Formula  System  Theory  Remark  pre-modification mean ICOHP of the back bonds to In that survive, at surface P that becomes bonded to 1 added I [eV]  Post-modification mean ICOHP of surviving back bonds to In at surface P bonded to 1 added I [eV]
I adsorbed on clean InP(110), coverage 8.2 nm⁻²  surface area of 1.47 nm² per cell  r2SCAN+rVV10  a rebuilt layer, which a real surface needn't reach; from a provisional projection  -4.80  -4.30